At the a photodiode's simulation (drift-diffusion, with HSE06's gap and AMSET on r²SCAN's bands) level, monoclinic MgBa2O3 (space group C2/c) shows a bandwidth-efficiency product (BEP) of 0.00 GHz and a quantum efficiency η at λ = 248 nm of 0.00 %.
According to a photodiode's simulation (drift-diffusion, with HSE06's gap and carriers and r²SCAN+rVV10's spectrum), rhombohedral InScSe2 (space group R-3m) has a bandwidth-efficiency product (BEP) of 0.00 GHz and a quantum efficiency η at λ = 980 nm of 0.00 %.
According to a photodiode's simulation (drift-diffusion, with HSE06's gap and AMSET on r²SCAN's bands), chalcopyrite lithium indium telluride has a bandwidth-efficiency product (BEP) of 0.00 GHz and a quantum efficiency η at λ = 670 nm of 0.00 %.
According to a photodiode's simulation (drift-diffusion, with HSE06's gap and carriers and r²SCAN+rVV10's spectrum), tetragonal BeCd4S5 (space group I-4) has a bandwidth-efficiency product (BEP) of 0.00 GHz and a quantum efficiency η at λ = 850 nm of 0.00 %.
At the a photodiode's simulation (drift-diffusion, with HSE06's gap and AMSET on r²SCAN's bands) level, orthorhombic SnSrS3 (space group Pnma) shows a bandwidth-efficiency product (BEP) of 0.00 GHz and a quantum efficiency η at λ = 670 nm of 0.00 %.
According to a photodiode's simulation (drift-diffusion, with HSE06's gap and AMSET on r²SCAN's bands), calcite-type gallium borate has a bandwidth-efficiency product (BEP) of 0.00 GHz and a quantum efficiency η at λ = 213 nm of 0.00 %.
According to a photodiode's simulation (drift-diffusion, with HSE06's gap and carriers and r²SCAN's spectrum), ZnGa2GeN4 (space group I-42m) has a bandwidth-efficiency product (BEP) of 0.00 GHz.
According to a photodiode's simulation (drift-diffusion, with HSE06's gap and AMSET on r²SCAN's bands), CoAsS (space group P213) has a bandwidth-efficiency product (BEP) of 0.00 GHz and a quantum efficiency η at λ = 670 nm of 0.00 %.
According to a photodiode's simulation (drift-diffusion, with HSE06's gap and AMSET on r²SCAN's bands), rhombohedral Lu4Ba3O9 (space group R3) has a bandwidth-efficiency product (BEP) of 0.00 GHz and a quantum efficiency η at λ = 355 nm of 0.00 %.
At the a photodiode's simulation (drift-diffusion, with HSE06's gap and AMSET on r²SCAN's bands) level, ilmenite-type calcium stannate shows a bandwidth-efficiency product (BEP) of 0.00 GHz.
According to a photodiode's simulation (drift-diffusion, with HSE06's gap and AMSET on r²SCAN's bands), orthorhombic GeBrF (space group Pnma) has a bandwidth-efficiency product (BEP) of 0.00 GHz and a quantum efficiency η at λ = 355 nm of 0.00 %.
According to a photodiode's simulation (drift-diffusion, with HSE06's gap and carriers and r²SCAN+rVV10's spectrum), cubic ScCoTe (space group F-43m) has a bandwidth-efficiency product (BEP) of 0.00 GHz and a quantum efficiency η at λ = 850 nm of 0.00 %.